Relaxed structures from a DFT study of a regular Si-O bond near the interface of SiO2 on Si0.5Ge0.5(001) strained to Si

They can include metastable forms and reference structures, such as a clean host or a free molecule. Learned potentials proposed many of the starting structures, and made any amorphous part.

A reaction's end (Ge44H8O69Si89), relaxed in r2SCAN:
210
Lattice="10.8886 0 0 0 10.8886 0 0.5626 0.159 30.5215" pbc="T T T"
O 2.864 8.156 0.134
O 8.378 2.665 0.252
Si 4.393 4.144 0.632
Si 1.691 7.082 0.587
Si 3.936 9.317 0.624
Si 1.316 1.236 0.705
Si 9.138 9.1 0.744
Si 7.282 1.54 0.762
Si 9.446 3.78 0.839
Si 7.5 7.347 0.758
Si 2.797 5.392 1.869
Ge 5.62 8.227 1.941
Ge 5.719 2.797 2.047
Si 8.311 5.493 1.995
Ge 0.138 8.229 1.962
Si 2.811 10.875 2
Si 8.278 10.818 2.115
Ge 0.106 2.631 2.174
Ge 4.205 6.762 3.305
Ge 4.217 1.385 3.358
Si 1.532 4.08 3.396
Ge 9.712 6.789 3.428
Si 1.49 9.55 3.428
Si 7.02 4.157 3.472
Si 6.879 9.55 3.483
Ge 9.62 1.262 3.557
Si 2.877 8.174 4.741
Si 2.889 2.763 4.789
Ge 5.556 5.432 4.831
Si 8.306 8.19 4.794
Si 8.322 2.762 4.854
Ge 0.171 5.394 4.851
Ge 0.146 10.807 4.928
Ge 5.532 10.896 4.87
Ge 1.55 1.381 6.224
Ge 6.964 1.393 6.247
Si 4.195 4.082 6.237
Ge 1.57 6.815 6.214
Ge 6.975 6.822 6.222
Si 4.156 9.508 6.218
Si 9.664 4.065 6.258
Si 9.612 9.483 6.272
Si 2.871 5.422 7.642
Si 8.302 5.407 7.62
Ge 0.151 8.168 7.642
Ge 5.579 8.213 7.633
Si 2.841 10.852 7.627
Si 8.291 10.865 7.644
Ge 0.162 2.742 7.666
Ge 5.587 2.772 7.657
Ge 4.183 1.357 9.015
Ge 9.651 6.765 9.032
Si 1.512 9.528 9.047
Ge 9.636 1.348 9.066
Si 1.549 4.081 9.055
Si 6.986 4.095 9.06
Ge 4.207 6.808 9.06
Si 6.951 9.548 9.053
Si 2.89 2.745 10.446
Si 8.303 8.17 10.395
Ge 5.555 10.892 10.449
Si 8.308 2.755 10.472
Ge 5.606 5.419 10.473
Ge 11.036 5.383 10.455
Si 2.857 8.209 10.452
Ge 11.027 10.843 10.478
Ge 1.543 6.781 11.846
Si 9.599 9.481 11.818
Ge 1.565 1.359 11.855
Ge 6.917 1.404 11.875
Si 4.225 4.072 11.868
Si 9.666 4.066 11.885
Ge 7.011 6.816 11.87
Si 4.173 9.572 11.858
Ge 10.962 8.117 13.211
Ge 5.59 8.247 13.202
Si 8.223 10.806 13.174
Ge 11.074 2.729 13.267
Si 2.914 5.414 13.255
Si 8.345 5.417 13.288
Si 2.869 10.889 13.324
Ge 5.566 2.796 13.375
Ge 9.608 1.247 14.503
Ge 4.274 6.85 14.626
Si 1.463 9.443 14.556
Si 1.597 4.077 14.656
Si 7.025 4.149 14.745
Si 6.919 9.54 14.674
Ge 4.177 1.396 14.825
Ge 9.647 6.779 14.762
Si 10.94 10.72 15.862
Si 8.381 2.659 15.966
Si 2.808 8.168 15.968
Ge 11.134 5.386 16.096
Ge 5.823 5.711 16.123
Si 8.273 8.237 16.082
Si 3.03 2.996 16.221
Ge 5.623 10.888 16.18
O 1.088 0.888 16.567
Si 10.086 3.606 17.248
Si 7.324 1.165 17.422
Si 4.242 4.6 17.362
Si 1.838 6.58 17.396
Si 3.983 9.602 17.361
Si 9.447 9.752 17.372
Si 0.812 1.999 17.716
O 2.306 2.652 17.711
Ge 6.954 7.183 17.777
O 3.077 5.633 17.913
O 8.42 10.928 17.917
H 3.067 10.553 18.051
O 5.027 3.971 18.644
H 9.66 3.995 18.604
O 6.823 2.008 18.728
O 1.125 7.208 18.719
O 10.008 8.961 18.7
Si 5.349 8.556 18.889
O 11.232 1.193 19.04
Si 6.341 3.405 19.389
O 7.564 4.479 19.419
Si 10.652 7.668 19.45
O 9.611 6.413 19.473
Si 8.028 6.031 19.657
O 5.955 9.85 19.727
O 4.768 7.531 20.041
Si 10.947 1.234 20.628
O 5.884 3.11 20.895
O 11.062 8.135 20.944
O 9.357 1.182 20.992
O 0.7 2.606 21.158
O 7.757 6.332 21.245
Si 5.659 10.415 21.223
O 4.666 0.796 21.279
O 0.723 10.776 21.255
O 3.288 2.988 21.49
Si 4.578 7.679 21.648
Si 4.738 2.349 21.736
O 7.058 10.903 21.841
O 1.615 4.972 21.899
Si 10.951 9.438 21.895
O 3.053 7.281 22.005
Si 8.614 0.26 22.113
Si 1.812 3.351 22.053
O 4.95 9.209 22.053
O 9.37 9.716 22.14
O 5.534 6.683 22.476
Si 7.029 6.115 22.683
Si 2.35 6.078 22.825
O 6.986 4.556 23.14
H 10.145 4.92 23.192
O 5.217 2.526 23.276
O 0.796 9.161 23.298
H 9.622 4.423 23.368
O 8.758 0.975 23.548
O 1.568 2.813 23.554
O 3.495 5.251 23.617
O 1.354 6.686 23.935
O 7.715 6.967 23.878
Si 6.212 3.501 24.107
H 2.006 3.232 24.302
Si 0.677 8.053 24.465
O 10.033 7.731 24.77
Si 8.108 1.212 25
O 7.226 2.568 24.95
O 5.351 4.361 25.177
Si 3.933 5.121 25.157
Si 8.591 7.214 25.216
O 7.204 10.806 25.417
O 2.757 4.208 25.811
O 4.053 6.576 25.834
O 1.375 8.599 25.799
O 9.337 1.439 26.026
O 8.719 5.812 26.034
O 7.97 8.369 26.178
O 5.45 8.835 26.202
Si 6.895 9.559 26.417
H 2.824 10.6 26.356
O 0.78 2.68 26.663
Si 4.562 7.67 26.917
Si 2.155 9.434 26.942
Si 10.175 2.234 27.148
Si 2.054 3.563 27.115
O 9.381 3.611 27.496
Si 8.987 5.189 27.505
O 3.273 8.411 27.564
O 3.148 2.622 27.839
O 5.308 4.171 27.924
O 6.929 10.179 27.92
O 5.439 6.851 28.018
O 1.646 4.775 28.092
O 1.104 9.949 28.063
O 10.207 6.037 28.189
O 5.41 1.466 28.251
O 10.367 1.186 28.377
O 7.626 5.354 28.357
Si 4.595 2.834 28.522
Si 6.04 5.462 28.604
Si 6.176 0.238 28.995
Si 0.6 5.536 29.056
Si 11.03 10.762 29.078
O 9.915 9.746 29.687
O 1.418 6.73 29.779
H 7.76 7.279 29.849
O 5.108 10.221 29.815
O 7.263 0.916 29.974
O 4.443 3.134 30.109
O 10.922 4.474 30.122
H 2.446 2.292 30.221
O 5.755 5.398 30.206
O 0.958 0.325 30.393

A reaction's end (Ge44H8O69Si89), relaxed in r2SCAN:
210
Lattice="10.8886 0 0 0 10.8886 0 0.5626 0.159 30.5215" pbc="T T T"
O 2.867 8.16 0.132
O 8.378 2.668 0.26
Si 4.387 4.151 0.621
Si 1.692 7.089 0.587
Si 3.936 9.322 0.625
Si 1.309 1.239 0.691
Si 7.281 1.54 0.76
Si 7.504 7.345 0.77
Si 9.139 9.096 0.755
Si 9.436 3.788 0.857
Si 2.804 5.402 1.868
Ge 5.627 8.238 1.942
Ge 5.718 2.802 2.036
Si 8.312 5.498 2.014
Ge 0.146 8.234 1.968
Si 2.809 10.882 1.993
Si 8.287 10.824 2.115
Ge 0.122 2.646 2.168
Ge 4.22 6.768 3.301
Ge 4.225 1.388 3.351
Si 1.548 4.089 3.398
Ge 9.728 6.792 3.434
Si 1.503 9.556 3.428
Ge 9.64 1.268 3.549
Si 7.022 4.154 3.473
Si 6.894 9.556 3.485
Si 2.901 8.184 4.735
Si 2.909 2.771 4.787
Si 8.344 2.769 4.848
Ge 5.573 5.441 4.83
Si 8.328 8.199 4.796
Ge 0.196 5.406 4.858
Ge 0.167 10.818 4.925
Ge 5.551 10.908 4.867
Ge 1.575 1.388 6.223
Ge 6.993 1.4 6.244
Si 4.221 4.088 6.234
Ge 1.605 6.829 6.212
Ge 7 6.826 6.22
Si 4.183 9.515 6.214
Si 9.69 4.07 6.255
Si 9.642 9.491 6.27
Si 2.909 5.435 7.638
Si 8.335 5.417 7.617
Ge 0.194 8.187 7.638
Ge 5.612 8.223 7.63
Si 2.874 10.862 7.622
Si 8.329 10.876 7.64
Ge 0.194 2.755 7.665
Ge 5.623 2.787 7.653
Ge 4.223 1.364 9.004
Si 1.592 4.095 9.046
Ge 9.704 6.772 9.015
Si 6.996 9.553 9.044
Ge 9.677 1.357 9.067
Si 7.026 4.103 9.062
Ge 4.25 6.815 9.061
Si 1.553 9.547 9.054
Si 2.941 2.763 10.431
Ge 0.192 5.392 10.449
Si 2.898 8.216 10.447
Si 8.373 8.186 10.375
Ge 5.605 10.904 10.431
Si 8.352 2.764 10.475
Ge 5.662 5.437 10.479
Ge 0.194 10.878 10.492
Ge 1.578 6.794 11.845
Si 9.653 9.503 11.814
Si 4.231 9.579 11.833
Ge 1.621 1.411 11.87
Ge 6.961 1.407 11.873
Si 4.276 4.077 11.86
Si 9.725 4.068 11.883
Ge 7.114 6.819 11.851
Ge 5.698 8.268 13.141
Si 2.949 5.41 13.236
Ge 11.005 8.139 13.216
Si 8.28 10.823 13.177
Ge 11.123 2.768 13.312
Si 8.439 5.42 13.299
Si 2.942 10.918 13.291
Ge 5.624 2.809 13.372
Ge 9.663 1.251 14.529
Ge 4.398 6.826 14.504
Si 1.535 9.486 14.512
Si 1.632 4.15 14.716
Si 7.125 4.125 14.738
Si 6.984 9.543 14.665
Ge 4.245 1.396 14.818
Ge 9.724 6.791 14.8
Si 3.018 8.241 15.778
Si 10.993 10.699 15.87
Si 8.485 2.682 16.034
Ge 5.871 5.676 16.052
Si 8.278 8.201 16.094
Si 3.042 2.959 16.204
Ge 0.386 5.546 16.237
Ge 5.732 10.914 16.171
O 1.06 0.926 16.59
Si 10.168 3.72 17.302
Si 4.318 4.524 17.276
Si 4.065 9.646 17.301
Si 2.195 6.788 17.359
Si 9.518 9.659 17.371
Si 7.44 1.127 17.467
Si 0.828 2.04 17.743
O 2.348 2.636 17.716
Ge 6.877 7.152 17.755
O 3.24 5.628 17.859
H 3.092 10.611 17.878
O 8.523 10.861 17.946
O 5.062 3.817 18.535
O 2.178 7.87 18.62
O 10.129 8.774 18.62
H 9.694 4.087 18.653
O 6.884 1.893 18.806
Si 5.318 8.56 18.898
O 11.205 1.224 19.049
H 0.568 6.503 19.131
Si 6.32 3.294 19.388
O 7.505 4.398 19.435
H 2.376 7.5 19.491
Si 10.505 7.503 19.575
Si 7.755 5.985 19.7
O 9.28 6.473 19.721
O 5.95 9.828 19.758
O 4.735 7.545 20.081
Si 10.868 1.248 20.625
O 5.775 3.088 20.881
O 9.273 1.182 20.974
O 11.014 8.133 20.986
O 4.571 0.789 21.227
O 0.59 2.623 21.181
O 7.352 6.277 21.249
Si 5.589 10.426 21.225
O 0.644 10.791 21.255
O 3.18 2.981 21.509
Si 4.63 2.329 21.723
Si 4.486 7.712 21.685
O 1.513 4.987 21.887
O 2.939 7.28 21.934
Si 10.876 9.458 21.905
O 6.968 10.935 21.877
Si 8.536 0.274 22.111
Si 1.706 3.366 22.067
O 4.841 9.249 22.063
O 9.287 9.726 22.128
O 5.351 6.767 22.662
Si 2.249 6.095 22.807
Si 6.821 6.106 22.757
O 6.808 4.545 23.191
O 5.11 2.467 23.267
O 0.722 9.214 23.317
O 8.707 0.991 23.545
O 1.445 2.858 23.574
O 3.385 5.261 23.607
O 1.276 6.726 23.92
O 7.64 6.927 23.889
Si 6.074 3.444 24.13
H 1.87 3.289 24.324
Si 0.595 8.086 24.464
O 9.945 7.762 24.732
Si 8.05 1.206 25
O 7.114 2.528 24.958
Si 3.82 5.121 25.148
O 5.187 4.275 25.197
Si 8.532 7.197 25.21
O 7.183 10.773 25.407
O 2.612 4.255 25.802
O 4.01 6.571 25.821
O 1.282 8.601 25.815
O 9.273 1.465 26.026
O 8.722 5.796 26.017
O 7.903 8.328 26.195
O 5.396 8.84 26.206
H 2.781 10.579 26.319
Si 6.852 9.543 26.42
O 0.735 2.663 26.706
Si 4.511 7.665 26.91
Si 2.103 9.433 26.933
Si 2.008 3.561 27.13
Si 10.118 2.231 27.165
O 9.34 3.616 27.52
Si 8.976 5.201 27.503
O 3.213 8.398 27.548
O 3.157 2.639 27.789
O 5.328 4.173 27.919
O 6.906 10.178 27.915
O 5.391 6.853 28.011
O 1.638 4.753 28.142
O 1.084 9.979 28.067
O 10.209 6.042 28.173
O 5.401 1.472 28.253
O 7.615 5.41 28.345
O 10.293 1.169 28.383
Si 4.591 2.847 28.506
Si 6.027 5.48 28.598
Si 6.168 0.244 28.995
Si 0.586 5.549 29.068
Si 10.993 10.766 29.085
O 9.903 9.725 29.691
O 1.409 6.745 29.781
O 5.101 10.229 29.817
H 7.774 7.275 29.86
O 7.263 0.918 29.968
O 4.417 3.156 30.091
O 10.889 4.506 30.138
H 2.442 2.264 30.182
O 5.751 5.409 30.201
O 0.911 0.344 30.402

A reaction's end (Ge44H8O69Si89), relaxed in r2SCAN:
210
Lattice="10.8886 0 0 0 10.8886 0 0.5626 0.159 30.5215" pbc="T T T"
O 2.866 8.15 0.134
O 8.375 2.662 0.246
Si 4.409 4.139 0.627
Si 1.697 7.073 0.59
Si 3.937 9.311 0.626
Si 1.329 1.224 0.702
Si 9.146 9.102 0.743
Si 7.283 1.535 0.763
Si 9.451 3.77 0.834
Si 7.506 7.345 0.755
Si 2.804 5.382 1.867
Ge 5.622 8.219 1.942
Si 8.317 5.488 1.991
Ge 0.142 8.223 1.964
Si 2.814 10.867 2.008
Ge 5.722 2.792 2.052
Si 8.277 10.813 2.119
Ge 0.098 2.607 2.172
Ge 4.202 6.756 3.309
Ge 4.217 1.381 3.363
Si 1.529 4.066 3.388
Ge 9.711 6.785 3.429
Si 1.488 9.545 3.435
Si 7.022 4.156 3.473
Si 6.875 9.545 3.485
Ge 9.611 1.256 3.568
Si 2.871 8.166 4.749
Si 2.883 2.757 4.791
Ge 0.168 5.384 4.849
Ge 5.553 5.426 4.835
Si 8.302 8.184 4.798
Si 8.314 2.759 4.863
Ge 0.139 10.799 4.936
Ge 5.527 10.889 4.875
Ge 1.542 1.377 6.23
Si 4.188 4.077 6.241
Ge 1.559 6.806 6.22
Ge 6.967 6.819 6.228
Si 4.147 9.505 6.225
Ge 6.953 1.39 6.255
Si 9.658 4.062 6.264
Si 9.602 9.477 6.281
Si 2.862 5.413 7.649
Si 8.292 5.404 7.627
Ge 5.569 8.208 7.641
Si 2.829 10.848 7.636
Ge 0.151 2.736 7.673
Ge 5.572 2.766 7.669
Ge 11.025 8.158 7.652
Si 8.277 10.861 7.652
Ge 4.165 1.353 9.031
Ge 9.633 6.761 9.049
Ge 9.622 1.345 9.073
Si 1.538 4.074 9.064
Si 6.973 4.094 9.068
Ge 4.193 6.804 9.066
Si 1.496 9.524 9.055
Si 6.934 9.547 9.065
Si 8.281 8.17 10.412
Si 2.868 2.736 10.466
Si 8.294 2.754 10.48
Ge 5.591 5.417 10.483
Ge 11.025 5.375 10.464
Si 2.841 8.203 10.458
Ge 11.006 10.836 10.487
Ge 5.533 10.885 10.465
Si 9.581 9.479 11.837
Ge 1.536 1.345 11.876
Ge 6.9 1.403 11.88
Si 4.203 4.076 11.877
Si 9.656 4.061 11.896
Ge 1.524 6.781 11.856
Ge 6.98 6.824 11.888
Si 4.144 9.563 11.875
Ge 10.946 8.112 13.23
Ge 5.55 8.244 13.237
Si 8.198 10.806 13.186
Ge 11.046 2.714 13.293
Si 2.893 5.42 13.27
Si 8.342 5.432 13.283
Si 2.823 10.858 13.346
Ge 5.543 2.793 13.374
Ge 9.578 1.229 14.536
Si 1.42 9.417 14.62
Si 1.58 4.077 14.664
Si 7.013 4.166 14.711
Ge 4.223 6.856 14.677
Si 6.896 9.544 14.692
Ge 4.141 1.379 14.803
Ge 9.629 6.788 14.789
Si 8.342 2.686 15.949
Si 10.894 10.7 15.928
Ge 11.115 5.379 16.116
Ge 5.834 5.717 16.102
Si 2.755 8.152 16.072
Si 8.266 8.268 16.106
Si 3.022 2.977 16.202
Ge 5.577 10.9 16.177
O 1.077 0.884 16.562
Si 10.056 3.599 17.245
Si 4.287 4.553 17.316
Si 7.246 1.231 17.4
Si 3.959 9.623 17.399
Si 1.818 6.496 17.49
Si 9.362 9.804 17.467
Si 0.798 2.007 17.697
O 2.29 2.663 17.696
Ge 6.934 7.192 17.767
H 11.141 7.822 17.764
O 8.338 0.125 17.887
O 3.123 5.57 17.861
H 3.051 10.572 18.104
O 5.032 3.985 18.643
H 9.649 3.981 18.609
O 6.797 2.041 18.741
Si 5.352 8.571 18.895
O 9.701 9.106 18.911
O 11.216 1.213 19.026
O 1.304 6.659 19.13
Si 10.642 7.747 19.232
Si 6.348 3.446 19.397
O 7.573 4.513 19.412
O 9.614 6.464 19.409
Si 8.047 6.07 19.632
O 5.98 9.857 19.725
H 1.689 6.127 19.847
O 4.773 7.552 20.061
Si 10.963 1.295 20.616
O 11.214 8.254 20.701
O 5.883 3.167 20.905
O 9.385 1.242 21.017
O 0.714 2.697 21.086
O 7.794 6.352 21.23
Si 5.706 10.437 21.217
O 4.71 0.817 21.267
O 0.772 10.867 21.262
O 3.295 2.976 21.52
Si 4.763 2.365 21.738
Si 4.631 7.709 21.672
O 1.709 5.054 21.781
Si 11.008 9.458 21.755
O 7.103 10.929 21.829
Si 1.819 3.418 22.006
O 3.104 7.327 22.048
O 9.422 9.706 22.022
Si 8.667 0.247 22.091
O 5.013 9.235 22.07
O 5.578 6.693 22.487
Si 7.079 6.127 22.671
Si 2.391 6.105 22.826
O 7.045 4.567 23.132
O 0.818 9.104 23.163
O 5.249 2.538 23.274
O 1.463 2.98 23.514
O 8.819 0.883 23.564
O 3.504 5.234 23.61
O 1.352 6.669 23.916
O 7.781 6.977 23.859
Si 6.265 3.507 24.089
H 1.961 3.317 24.267
Si 0.704 8.077 24.396
O 10.071 7.789 24.783
O 7.28 2.555 24.906
Si 8.142 1.185 24.991
Si 3.967 5.106 25.148
O 5.397 4.366 25.157
Si 8.635 7.234 25.209
O 7.209 10.806 25.428
O 1.455 8.682 25.676
O 2.798 4.187 25.808
O 4.073 6.566 25.814
O 9.356 1.424 26.03
O 8.779 5.825 26.014
O 7.979 8.366 26.174
O 5.457 8.829 26.202
Si 6.902 9.554 26.42
H 2.871 10.641 26.408
O 0.796 2.679 26.647
Si 4.561 7.662 26.905
Si 2.171 9.452 26.904
Si 10.193 2.233 27.142
Si 2.071 3.557 27.109
O 9.399 3.614 27.48
Si 9.005 5.193 27.489
O 3.257 8.396 27.53
O 3.15 2.614 27.851
O 5.311 4.162 27.913
O 6.933 10.165 27.927
O 5.425 6.843 28.016
O 1.069 9.921 28
O 1.65 4.776 28.073
O 5.417 1.456 28.243
O 10.212 6.035 28.202
O 7.627 5.36 28.313
O 10.392 1.194 28.378
Si 4.605 2.825 28.52
Si 6.044 5.456 28.589
Si 6.178 0.23 28.996
Si 0.61 5.525 29.055
Si 11.05 10.753 29.053
O 9.932 9.758 29.691
O 1.429 6.715 29.782
H 7.764 7.275 29.847
O 5.105 10.218 29.817
O 7.262 0.909 29.977
O 4.466 3.124 30.107
O 10.937 4.454 30.118
O 5.777 5.385 30.195
O 1.034 0.302 30.337
H 2.465 2.319 30.259

A reaction's end (Ge44H8O69Si89), relaxed in HSE06:
210
Lattice="10.8886 0 0 0 10.8886 0 0.5626 0.159 30.5215" pbc="T T T"
O 2.872 8.15 0.153
O 8.375 2.668 0.274
Si 4.401 4.154 0.635
Si 1.701 7.077 0.6
Si 3.94 9.311 0.64
Si 1.324 1.22 0.71
Si 7.282 1.539 0.773
Si 7.513 7.345 0.78
Si 9.148 9.103 0.754
Si 9.445 3.779 0.857
Si 2.81 5.397 1.882
Si 8.314 5.49 2.015
Ge 0.143 8.224 1.972
Ge 5.628 8.222 1.953
Si 2.806 10.859 2.015
Ge 5.715 2.794 2.053
Si 8.28 10.816 2.122
Ge 0.116 2.624 2.176
Ge 4.211 6.763 3.318
Ge 4.213 1.381 3.362
Si 1.541 4.078 3.398
Ge 9.716 6.788 3.438
Si 1.491 9.541 3.443
Si 7.018 4.154 3.48
Si 6.884 9.55 3.49
Ge 9.624 1.261 3.562
Si 2.89 2.762 4.793
Ge 5.558 5.43 4.84
Si 2.88 8.17 4.751
Si 8.309 8.19 4.798
Si 8.323 2.761 4.856
Ge 0.178 5.389 4.854
Ge 0.146 10.803 4.934
Ge 5.532 10.895 4.872
Ge 1.552 1.379 6.227
Ge 6.966 1.39 6.248
Si 4.194 4.08 6.241
Ge 1.574 6.809 6.219
Ge 6.978 6.821 6.226
Si 4.157 9.508 6.222
Si 9.666 4.063 6.257
Si 9.611 9.481 6.277
Si 2.873 5.417 7.646
Si 8.305 5.403 7.619
Ge 0.152 8.165 7.64
Ge 5.579 8.212 7.634
Si 2.843 10.849 7.628
Si 8.291 10.862 7.645
Ge 0.161 2.74 7.665
Ge 5.588 2.771 7.656
Ge 4.184 1.355 9.014
Ge 9.652 6.763 9.03
Si 1.513 9.525 9.044
Ge 9.635 1.347 9.065
Si 1.55 4.078 9.054
Si 6.989 4.093 9.057
Ge 4.206 6.808 9.06
Si 6.952 9.547 9.053
Si 2.89 2.744 10.442
Si 2.855 8.209 10.449
Si 8.302 8.168 10.39
Ge 5.556 10.891 10.447
Si 8.306 2.754 10.47
Ge 5.608 5.417 10.468
Ge 11.037 5.382 10.452
Ge 11.027 10.84 10.472
Ge 1.566 1.355 11.848
Ge 1.543 6.78 11.845
Si 9.598 9.479 11.81
Ge 6.916 1.404 11.875
Si 4.224 4.071 11.859
Si 9.663 4.066 11.878
Ge 7.01 6.815 11.864
Si 4.168 9.573 11.851
Si 2.917 5.412 13.246
Ge 10.959 8.12 13.207
Ge 5.585 8.245 13.191
Si 8.223 10.8 13.166
Ge 11.072 2.728 13.253
Si 8.344 5.415 13.278
Si 2.868 10.887 13.317
Ge 5.559 2.796 13.369
Ge 9.611 1.246 14.49
Si 1.597 4.074 14.638
Ge 4.271 6.849 14.618
Si 1.464 9.445 14.553
Si 7.021 4.15 14.732
Si 6.914 9.538 14.661
Ge 4.171 1.393 14.819
Ge 9.64 6.78 14.753
Si 8.377 2.658 15.942
Si 10.936 10.72 15.853
Si 2.807 8.166 15.962
Ge 11.134 5.384 16.07
Ge 5.821 5.712 16.114
Si 8.255 8.231 16.07
Si 3.017 2.994 16.209
Ge 5.62 10.883 16.168
O 1.073 0.873 16.587
Si 10.079 3.609 17.218
Si 4.234 4.597 17.346
Si 9.434 9.747 17.346
Si 7.323 1.167 17.401
Si 1.833 6.574 17.381
Si 3.984 9.598 17.354
Si 0.799 2.005 17.71
O 2.29 2.656 17.693
Ge 6.945 7.179 17.776
O 3.072 5.631 17.893
O 8.418 10.929 17.888
H 3.069 10.552 18.037
O 5.027 3.97 18.621
H 9.642 4.015 18.564
O 6.824 2.018 18.698
O 1.109 7.198 18.696
O 9.999 8.948 18.663
Si 5.342 8.557 18.891
O 11.214 1.236 19.049
Si 6.336 3.405 19.37
O 7.557 4.479 19.413
Si 10.644 7.67 19.428
O 9.603 6.418 19.473
Si 8.024 6.026 19.657
O 5.943 9.85 19.726
O 4.764 7.538 20.046
Si 10.94 1.255 20.635
O 5.872 3.102 20.87
O 11.062 8.157 20.91
O 9.354 1.201 21.01
O 0.695 2.617 21.179
O 7.756 6.319 21.244
Si 5.655 10.416 21.219
O 0.717 10.791 21.241
O 4.663 0.795 21.275
O 3.284 2.986 21.488
Si 4.734 2.348 21.723
Si 4.582 7.685 21.651
O 7.057 10.902 21.828
O 1.621 4.973 21.919
Si 10.947 9.45 21.87
O 3.062 7.279 22.009
Si 8.609 0.26 22.111
Si 1.817 3.353 22.065
O 4.947 9.215 22.053
O 9.367 9.722 22.116
O 5.549 6.703 22.48
Si 7.035 6.119 22.686
Si 2.352 6.087 22.834
O 6.971 4.564 23.147
H 10.141 4.846 23.203
O 5.218 2.527 23.257
O 0.788 9.168 23.272
H 9.622 4.338 23.362
O 8.746 0.949 23.556
O 1.588 2.808 23.562
O 3.492 5.267 23.634
O 1.349 6.706 23.929
O 7.739 6.96 23.877
Si 6.202 3.498 24.101
H 2.008 3.237 24.312
Si 0.678 8.077 24.452
O 10.039 7.76 24.778
O 7.218 2.563 24.933
Si 8.101 1.212 25.003
O 5.332 4.335 25.177
Si 3.929 5.119 25.168
Si 8.603 7.228 25.217
O 7.197 10.815 25.441
O 2.743 4.221 25.822
O 4.071 6.567 25.848
O 1.389 8.639 25.768
O 9.332 1.458 26.019
O 8.746 5.833 26.041
O 7.964 8.379 26.17
O 5.45 8.833 26.222
Si 6.89 9.563 26.43
H 2.84 10.617 26.381
O 0.782 2.677 26.676
Si 4.56 7.666 26.929
Si 2.157 9.444 26.937
Si 10.173 2.237 27.147
Si 2.052 3.564 27.125
O 9.388 3.62 27.493
Si 8.998 5.199 27.507
O 3.261 8.405 27.553
O 3.158 2.633 27.839
O 5.33 4.167 27.933
O 6.918 10.181 27.933
O 5.429 6.848 28.034
O 1.639 4.762 28.111
O 1.093 9.945 28.051
O 10.215 6.036 28.204
O 5.404 1.468 28.279
O 7.632 5.371 28.347
O 10.357 1.176 28.364
Si 4.599 2.843 28.531
Si 6.049 5.464 28.609
Si 6.174 0.239 29.013
Si 0.602 5.532 29.073
Si 11.028 10.76 29.071
O 9.924 9.746 29.699
O 1.431 6.714 29.797
O 5.114 10.224 29.841
H 7.78 7.264 29.873
O 7.263 0.916 29.987
O 4.43 3.16 30.11
O 10.913 4.484 30.143
H 2.494 2.267 30.246
O 5.775 5.395 30.211
O 0.966 0.334 30.373
